DFT results

## pyrite-type CdS2
HSE06 results
computed least direct gap: 2.47 eV
computed band gap with spin-orbit coupling: 2.20 eV

## Na2Ag4In3 (No. 164)
r2SCAN results
formation energy: -0.08 eV/atom

## (310)-oriented Cu2SnSe2S surface (No. 36)
r2SCAN+rVV10 results
surface energy: 0.46 J/m2

## NaAu6Ga4 (P-6m2)
r2SCAN results
formation energy: -0.22 eV/atom

## gallium tantalate (GaTaO4) (No. 30), vanadium substitutional on Ga
r2SCAN, against HSE06's band edges results
defect's donor level, below the conduction-band bottom: 2.33 eV
defect's acceptor level, above the valence-band top: 4.07 eV
defect's deepest level, from the nearer band edge: 2.33 eV

## (20-1)-oriented Zn2InSb5 surface (No. 8)
RPBE results
surface energy: 0.12 J/m2

## (111)-oriented Li3Pd surface (No. 225)
the study of adsorption in BEEF-vdW (on RPBE's structures) results
spread of the adsorption energy of H over BEEF-vdW's ensemble: 0.08 eV
spread of the adsorption energy of S over BEEF-vdW's ensemble: 0.26 eV
spread of the adsorption energy of H less that of S over BEEF-vdW's ensemble: 0.23 eV

## Li3SrMnN3 (R-3)
r2SCAN results
highest zone-centre line's slope with pressure: 6.34 cm⁻¹ per GPa
highest zone-centre line's Grüneisen parameter: 0.69
highest Raman-active line's slope with pressure: 6.34 cm⁻¹ per GPa
least Grüneisen parameter of a zone-centre line above 50 cm⁻¹: 0.58
bulk modulus under hydrostatic pressure: 86 GPa
highest vibration at Γ, without the longitudinal shift: 797 cm⁻¹

## simonite TlHgAs3S6, neutral As vacancy, As-rich limit
r2SCAN+rVV10 results
formation energy: 1.54 eV

## Ti15MoS32 (No. 166)
r2SCAN results
density: 3.23 g/cm³
energy above competing phases: 41 meV/atom
cohesive energy: 4.97 eV/atom

## (310)-oriented cubic perovskite SrTaO3 surface
r2SCAN results
surface energy: 1.16 J/m2

## Cu2PdGa (F-43m)
r2SCAN+rVV10 results
formation energy: -0.27 eV/atom